Simulation summary

* TiAg (Pm-3m, No. 221): LDA (VWN) magnetic moment per atom 0.42 Bohr magnetons per atom
* TiWCN (R3m, No. 160): WC (remark: doubtful: it includes the strain energy of another functional's geometry) E_f -0.92 eV/atom
* BaCaNb2O6 (P4/mmm, No. 123): PBE (remark: doubtful: it includes the strain energy of another functional's geometry) E_f -2.78 eV/atom
* Ga2AlAs3 (P-4m2, No. 115), +4.5% biaxial strain parallel to (110): PBEsol strain perpendicular to the (110) plane -4.526 %
* AlBP2 (P3m1, No. 156): PBE+D3(BJ) lattice parameter a 3.263 Å, length of lattice vector c 18.23 Å, mass density 2.955 g/cm3, mean nearest-neighbour distance 2.116 Å
* RuNbO4 (Cmmm, No. 65): PBEsol mass density 6.469 g/cm3, mean nearest-neighbour distance 1.997 Å, lattice parameter a 6.499 Å, b-axis lattice constant 6.597 Å, length of lattice vector c 3.089 Å, mean distance between the ruthenium site and the 6 closest atoms 1.997 Å
* antiperovskite Fe3RhN (Pm-3m, No. 221): revTPSS D(E) averaged from about 0.2 eV below to about 0.2 eV above EF 0.786 states/eV per atom, spin polarization near the Fermi level -43.91 %, maximum site-projected spin moment 2.608 Bohr magnetons
* Ge2InGaTe5 (P3m1), -2% biaxial strain in the (0001) plane: rev-vdW-DF2 average volume per atom 27.7 Å^3/atom
* Ge2MoCrTe6, sheet: rVV10 magnetic moment per atom 0.60 Bohr magnetons per atom
* In5NAs4 (R3m), +6.75% shear strain between [0001] and [1-100]: LAK D(E) averaged from about 0.2 eV below to about 0.2 eV above EF 0.055 states/eV per atom
* In2TeP (Imma, No. 74), at 2 GPa: r2SCAN+D3(BJ) D(E) averaged from about 0.2 eV below to about 0.2 eV above EF 0.184 states/eV per atom
* Mg2CdHg2S5 (I-4m2, No. 119): B3LYP theoretical bandgap 2.32 eV